Within HSE12s, a (010)-oriented surface of SrTiO₃ (strontium titanium oxide) in P2₁/m (t_film = 5.8 Å) is found to have an electron affinity χ of 1.24 eV. When SrTiO3 (Pm-3m) is measured, the electron affinity is 3.9 eV. A (112̄0)-oriented surface of MgCuAs (magnesium copper arsenide) in P3m1 (t_film = 8.2 Å) was studied in LDA, where its electron affinity χ equals 4.06 eV.